Calculated properties

## MoNb<sub>2</sub>S<sub>8</sub>W (Pm), point defect Sb<sub>Nb</sub> (site 1 of 2), 1 in 4
rev-vdW-DF2 results
D(E) averaged from about 0.4 eV below to about 0.4 eV above E<sub>F</sub>: 0.388 states/eV per atom

## AlFeHfPt (F-43m), point defect Zn<sub>Al</sub>, 1 in 8
PET-OMat-S (machine-learned potential) results
energy of substitution: 0.67 eV

## GeMg<sub>2</sub>O<sub>4</sub> (001) (Fddd), 5.4 Å film
HSE06 results
mean NN distance: 1.834 Å
slab thickness d between the centres of the outermost atoms: 4.118 Å
min. internuclear distance: 1.736 Å

## Ge<sub>3</sub>MgSr (Cmcm)
HSE06 results
calculated band gap E<sub>g</sub>: 0.00 eV

## RhNiP (P4/nmm), Cu substituting for Ni, 1 in 8
r2SCAN results
unit-cell parameter a: 3.496 Å
c-axis lattice parameter: 5.857 Å
average distance from the dopant site to its 12 nearest neighbors: 2.518 Å
ΔV<sub>atom</sub>/V<sub>atom</sub>: 0.714 %

## Ag<sub>3</sub>GeTe<sub>4</sub> (Pmn2<sub>1</sub>)
PET-OMAD-S (machine-learned potential) results
cell volume per atom: 30.2 Å3/atom

## CCrGaTa (P-6m2), point defect W<sub>Ta</sub>, 1 in 8
r2SCAN results
unit-cell parameter a: 3.014 Å
c-axis lattice parameter: 13.15 Å
average distance from the dopant site to its 3 nearest neighbors: 2.160 Å
ΔV<sub>atom</sub>/V<sub>atom</sub>: -0.565 %

## AlAsGaSb (R3m), neutral point defect Sb<sub>i</sub>, 32-atom cell, from the pure elements
vdW-DF3-opt2 results
remark: doubtful: it includes the strain energy of another functional's geometry
energy of formation: 2.94 eV

## AgAuRhY (Pmmm), point defect Pt<sub>Au</sub>, 1 in 8
r2SCAN results
remark: doubtful
energy of substitution: -0.87 eV

## EuHgPb (10-10) (P6<sub>3</sub>mc), 12.9 Å film
PBEsol results
mean NN distance: 3.074 Å
slab thickness d between the centres of the outermost atoms: 11.83 Å
min. internuclear distance: 2.943 Å

## V6Mo, (100) film, about 9 Å thick ({332} on the underlying cubic axes)
BEEF-vdW results
WF: 4.06 eV

## Au4Si (C2221)
r2SCAN results
D(E) averaged from about 0.4 eV below to about 0.4 eV above E<sub>F</sub>: 0.138 states/eV per atom

## Mg2HfIn (P4/mmm), Ge substituting for In, 1 in 8
r2SCAN results
unit-cell parameter a: 4.293 Å
c-axis lattice parameter: 4.505 Å
average distance from the dopant site to its 12 nearest neighbors: 3.054 Å
ΔV<sub>atom</sub>/V<sub>atom</sub>: -1.306 %

## KLiMgO2 (C2/m), neutral Li-on-K antisite, 30-atom cell, from the pure elements
SevenNet-l3i5 (machine-learned potential) results
energy of formation: -0.21 eV

## Mn<sub>4</sub>RuTa (F-43m), point defect Cu<sub>Ru</sub>, 1 in 4
r2SCAN results
remark: doubtful: the average over energy may be far from the value at the Fermi level itself, and can even change the other way
D(E) averaged from about 0.4 eV below to about 0.4 eV above E<sub>F</sub>: 1.160 states/eV per atom

## Au<sub>5</sub>FePd<sub>6</sub> (010) (Cmmm), 6.0 Å film
HSE06 results
remark: doubtful: it includes the strain energy of another functional's geometry
γ<sub>surf</sub>: 1.20 J/m²

## Al<sub>2</sub>La<sub>3</sub>Sn<sub>2</sub> (100) (Immm), 4.4 Å film
r2SCAN results
mean NN distance: 2.916 Å
slab thickness d between the centres of the outermost atoms: 2.935 Å
min. internuclear distance: 2.591 Å

## BaSrTe<sub>2</sub> (11-20) (R3m), 9.4 Å film
PBEsol+D3(BJ) results
ionization potential: 4.07 eV

## Cl<sub>2</sub>CrH<sub>4</sub>O<sub>2</sub> (C2/m), point defect F<sub>O</sub>, 1 in 6
HSE06 results
remark: not the ground state; doubtful: it includes the strain energy of another functional's geometry
energy of substitution: 3.55 eV

## AlHf<sub>2</sub>N (11-20) (R-3m), 4.7 Å film
HSE06 results
WF: 3.50 eV

## Co<sub>3</sub>CrMg<sub>2</sub>S<sub>8</sub> (R-3m), point defect Sn<sub>Co</sub>, 1 in 6
BEEF-vdW results
remark: not the ground state
total spin magnetic moment of the cell: 7.003 μB
maximum local spin moment: 2.831 μB

## Te<sub>3</sub>Zr (P2<sub>1</sub>/m), ultrathin sheet, 2 layers
r2SCAN+SOC results
remark: doubtful
WF: 4.86 eV

## Mo<sub>8</sub>Pt<sub>3</sub>W (P2/m), neutral point defect V<sub>Pt</sub> (next to 12 Mo), 24-atom cell
r2SCAN results
mean radial shift ⟨Δr⟩ of the defect's first neighbours (negative if inward): -0.048 Å
maximum host-atom displacement: 0.101 Å

## InLaPd (10-10) (P-62m), 6.6 Å film
PBEsol results
WF: 2.74 eV